Calculations on a surface Hf atom (bonded to 6 O, and to N of the adsorbate; 0.9 Å below the adsorbate-free surface's top heavy atom; one of 2 alike) beside intact adsorbed Sn(NMe2)4 on pristine monoclinic HfO2(-111) (surface coverage 0.76 nm⁻²) with r2SCAN ΔSCF on r2SCAN+rVV10 geometries (remark: its lab check passed, but had no case like this; less sure for a transition metal in a compound) yield a Hf 4f7/2 BE shift from the substrate signal of -0.22 eV, an initial-state term of ΔE_B(Hf 4f7/2) relative to the substrate line of -0.23 eV and a final-state component of the Hf 4f7/2 CLS (referenced to the substrate line) of 0.01 eV. Calculations on gaseous MoO2ClI (name: chloroiododioxomolybdenum) with G0W0@ωB97X-D3(BJ)//ωB97X-D3(BJ) (remark: not checked against measurements) yield a BE of occupied level 7 (levels counted from the highest, degeneracies grouped) of 14.1 eV, a BE of occupied level 8 (levels counted from the highest, degeneracies grouped) of 14.7 eV, a BE of occupied level 9 (levels counted from the highest, degeneracies grouped) of 14.8 eV, a BE of occupied level 10 (levels counted from the highest, degeneracies grouped) of 15.2 eV, a BE of occupied level 11 (levels counted from the highest, degeneracies grouped) of 15.5 eV and a BE of occupied level 12 (levels counted from the highest, degeneracies grouped) of 21.7 eV. With r2SCAN+rVV10, we obtain for Ga and La co-doped wurtzite AlN (4.17% and 4.17% of cation sites, respectively) (zero stress, single Al44Ga2La2N48 SQS, homogeneous polarization switching via the nonpolar h-BN-like phase) a volume per cation site (TS) of 20.46 Å³, an axial ratio c/a of the saddle-point configuration of 1.278 and a theoretical energy gap (at the transition state) of 3.14 eV. Calculations on monoclinic (P21/c) ZrO2 with La on 6.25% of the cation sites and H on 3.12% of the anion sites (stress-free, one quasi-random Zr30La2O62H2 cell) with r2SCAN (remark: not checked against measurements) yield an energy relative to the polar orthorhombic Pca2_1 phase of -22.8 meV per formula unit.